crystal	symmetry	system	functional	density of states within about 0.4 eV of the Fermi energy [states/eV per atom]
Ba$_3$NbO$_9$Sc$_2$	P-3m1	neutral V$_{\mathrm{Sc}}$ defect, 30-atom cell	AM05	0.879
CuMg$_3$Si$_2$Y$_3$	P-62m	neutral Cu$_{\mathrm{Y}}$ defect, 27-atom cell	AM05	0.382